Calculated properties

Sc3Se4 (R-3m) by r2SCAN+rVV10 → C11 112 GPa, C12 29.0 GPa, C13 18.6 GPa, C33 52.9 GPa, C44 9.4 GPa, C14 -0.3 GPa
triclinic C₁₀H₇Br₃N₂O (P1̄) by r2SCAN+rVV10 → C11 18.7 GPa, C12 5.0 GPa, C13 9.4 GPa, C22 32.8 GPa, C23 10.0 GPa, C33 22.2 GPa
monoclinic OSc₃Zr (Cm) by DFT-r2SCAN → C44 37.5 GPa, C55 51.1 GPa, C66 51.2 GPa, C15 0.7 GPa, C25 -0.4 GPa, C35 -2.4 GPa
trigonal AgBRh₂ (P3̄m1) by DFT-r2SCAN → C11 176 GPa, C12 123 GPa, C13 164 GPa, C33 243 GPa, C44 55.3 GPa, C14 -4.4 GPa
Ca2ScPt4Si3 (P-4m2) by DFT-r2SCAN → C11 172 GPa, C12 76.3 GPa, C13 118 GPa, C33 193 GPa, C44 47.8 GPa, C66 17.8 GPa
Y2HfZrN4 (P2/m) by DFT-r2SCAN → C44 170 GPa, C55 168 GPa, C66 158 GPa, C15 -15.1 GPa, C25 15.2 GPa, C35 0.1 GPa
orthorhombic Al₅Co₆Cr (Cmmm) by DFT-r2SCAN → C44 149 GPa, C55 153 GPa, C66 52.5 GPa
orthorhombic Ca₂PdPtZn (Imm2) by DFT-r2SCAN → C44 23.2 GPa, C55 42.9 GPa, C66 27.2 GPa